{"compound": "an O dangling bond (backed by one Si) with added F near the interface of SiO2 on the polar faces of 4H-SiC", "system": "3.3 Å into the amorphous SiO2 from interface 1, the Si face, (0001), of 4H-SiC against SiO2", "method": "r2SCAN", "remark": "one site in one model; the site was built around H, so may be tight; a lower structure may be missing; the passivant doesn't stay bonded at the defect; the defect moves or rebonds away from this site; its depth differs with its charge; not checked against measurements", "binding energy (positive if bound) relative to interstitial F 3.2 Å into the amorphous SiO2 (Fermi level at the VBM of 4H-SiC) [eV]": 3.09, "binding energy (positive if bound) relative to interstitial F 3.2 Å into the amorphous SiO2 (Fermi level at mid-gap of 4H-SiC) [eV]": 2.38, "binding energy (positive if bound) relative to interstitial F 3.2 Å into the amorphous SiO2 (Fermi level at the CBM of 4H-SiC) [eV]": 1.15}